AM05 predicts that CdAu₂SiS₃Te [Cm] has a calculated smallest direct gap of 0.427 eV.
RS-DDH gives C₂H₆Br₅SeTa [Cmc2₁] a calculated smallest direct gap of 3.826 eV.